Simulation summary

MnAlB in C2/m, +2.4% biaxial strain in the (001) plane by hybrid DFT (HSE06) -> computed energy gap 0.70 eV
CaMgCo4 in F-43m, -0.75% uniaxial deformation along [001] by DFT (PBEsol) -> crystallographic density D_x 6.003 g/cm³, average nearest-neighbor distance 2.572 angstrom, shortest center-to-vertex distance in the Mg coordination polyhedron 2.852 angstrom, longest Mg bond length in the first coordination shell 2.999 angstrom, average strain perpendicular to the loading direction 0.276 %
Rh7Ge in Pmm2 by MACE-MPA-0 (machine-learned potential) (remark: without LO-TO splitting) -> highest optical phonon frequency at Γ 219 1/cm
La2NiSb in Pnma by HSEsol -> mean atomic volume 26.8 Å³ per atom
TiAl3-type TaPd3 by DFT (r2SCAN) -> compression modulus 231 GPa
CsLi2Cl3 in P-4m2, fixed CsLi2Br3 cell by hybrid DFT (HSE06) (remark: doubtful) -> orientationally averaged effective hole mass (harmonic average) 2.983 m0
La3Ni2Ge2 in Immm by r2SCAN+rVV10 -> electronic DOS in a window of about ±0.2 eV centered on the Fermi energy 0.764 states/eV per atom
BaRh3Pb2 in P6/mmm by DFT (r2SCAN) -> electronic DOS in a window of about ±0.2 eV centered on the Fermi energy 0.414 states/eV per atom